Computed values

β-indium monoselenide, C dopant on a Se site (C_{Se}), 1/16 substitution by RS-DDH → calculated gap between the highest occupied and lowest unoccupied levels 0.744 eV